DFT results

r2SCAN gives BaCaSi4 (I-4m2) an enthalpy of formation of -0.37 eV per atom. r2SCAN gives monoclinic Dy2MoO6 (P2/c) an enthalpy of formation of -3.23 eV per atom.